DFT results

When trigonal S (space group P3121) is calculated with r²SCAN, the theoretical direct band gap is 2.595 eV.

We ran PBEsol on normal spinel Mg2SnO4 (pressure: 5 GPa) and found that its min. optical phonon freq. at Γ (imag. as negative) is 150.4 cm⁻¹, its orientationally averaged electronic relative permittivity ε_r,∞ is 3.808, its orientationally averaged refractive index in the long-wavelength limit is 1.951 and its optical birefringence (extraordinary minus ordinary) is 0.000.

We ran PBEsol on monoclinic SnPbSi (space group C2/m) and found that its volumetric mass density is 7.198 g cm⁻³, its average nearest-neighbor distance is 2.591 Å, its length of lattice vector a is 17.45 Å, its b-axis lattice constant is 3.612 Å, its c is 5.395 Å and its β (conventional cell) is 106.2 degrees.

We ran MACE-MPA-0 (machine-learned potential) on tetragonal ordered Ga0.5Al0.5Sb (space group P-4m2) and found that its cell volume per atom is 29.8 A^3/atom.

We ran GW (G0W0@PBE) on hexagonal AlN (space group P63/mmc) (under uniaxial strain of +1.5% in the [11-20] direction) and found that its theoretical band gap is 6.26 eV. When unstrained AlN (wurtzite, P63mc) is measured, the band gap is 6.2 eV (298 K).

When hexagonal NbCoSi (space group P-62m) (applied [0001]–[1-100] shear of +2.25%) is calculated with r²SCAN, the N(E) within ~0.2 eV of E_F is 0.752 states/eV per atom, the strain energy E_s is 3.259 meV atom⁻¹ and the τ is 3.502 GPa.

When a freestanding sheet of InTe is calculated with PBE, the electron affinity (EA) is 3.72 eV.

We ran LDA on tetragonal ZrSi5N8 (space group I-4) (remark: doubtful) and found that its harmonic average of the effective mass of holes over crystal directions is 1.564 mₑ.